Simulation summary

## a-In–Ga–Zn–O with cation ratio In:Ga:Zn = 2:1:2, O atom (bonded to 2 In and 1 Ga; 3.63 Å from the defect) at an O vacancy holding one H (charge -1; as H on metal; the missing O was bonded to 1 In, 1 Ga and 1 Zn; nearest metals Ga at 1.8 Å, Zn at 1.9 Å, Zn at 2.5 Å, In at 2.7 Å and Ga at 3.6 Å)
DFT-r2SCAN results
remark: such values missed their lab check; a learned potential made the glass; it may ionize in a larger cell; metals trap two of the electrons, and in HSE06 such forms are almost never as stable as charge +1
quadrupole coupling C_Q of ¹⁷O: 5.73 MHz
field-gradient asymmetry η: 0.28

## amorphous Ga-Zn-O with Ga:Zn = 5:1, O atom (bonded to 3 Ga; 2.89 Å from the defect) at interstitial H (charge -1; as H on metal; nearest metals Ga at 1.6 Å, Ga at 2.1 Å, Ga at 2.5 Å, Ga at 3.0 Å and Ga at 3.7 Å)
HSE06 on r2SCAN geometries results
remark: such values missed their lab check; a learned potential made the glass; usually not the lowest form at this charge; includes a lasting rearrangement of the glass
quadrupole coupling C_Q of ¹⁷O: 4.33 MHz

## amorphous In-Zn-O with In:Zn = 1:2, O atom (bonded to 2 In and 2 Zn at 2.00 to 2.19 Å), defect-free quenched configuration #3
HSE06 on r2SCAN geometries results
remark: such values missed their lab check; a learned potential made the glass
quadrupole coupling C_Q of ¹⁷O: 2.76 MHz

## amorphous InGaZnO4, O atom (bonded to 2 In and 2 Ga; 3.61 Å from the defect) at an O vacancy with one H 3.5 Å away (charge -1; as H on metal; the missing O was bonded to 3 In and 1 Ga; the metals nearest to the vacant site are In at 1.6 Å, In at 1.8 Å, In at 2.2 Å, Zn at 3.5 Å and Ga at 3.6 Å)
LAK on r2SCAN geometries results
remark: such values missed their lab check; a learned potential made the glass; metals trap two of the electrons, and in HSE06 such forms are almost never as stable as charge +1; the sign means little, as η is near 1
quadrupole coupling C_Q of ¹⁷O: -1.23 MHz